First-principles data

According to r²SCAN+rVV10, an O vacancy near the interface of amorphous Al2O3 on single-layer WSe2 (5.5 Å deep in the a-Al2O3 layer measured from interface 2, bonded to 3 Al) (remark: one site in one model; a metastable level in HSE06; the same calculation in HSE06 missed its lab check) has a (+1/0) charge transition level above the VBM of monolayer WSe2 of 0.74 eV.